According to HSE06 ΔSCF on r2SCAN+rVV10 geometries, a surface Hf atom (bonded to 4 O, and to Cl of the adsorbate; 0.9 Å below the adsorbate-free surface's top heavy atom) beside reacted SiMe3Cl (split into C3H9Si (on O) and Cl (on Hf)) on clean (001) face of HfO$_{2}$ in the monoclinic phase (areal coverage of 0.95 per square nanometer) (remark: its lab check passed, but had no case like this; the surface is metastable, as it has a lower form; its calibration, in a metal, may not carry over; other products may be lower; less sure for a transition metal in a compound) has a Hf 4f7/2 BE (vs. E$_{vac}$ of the adsorbate-free surface, one-point calibration to experiment) of 22.11 eV.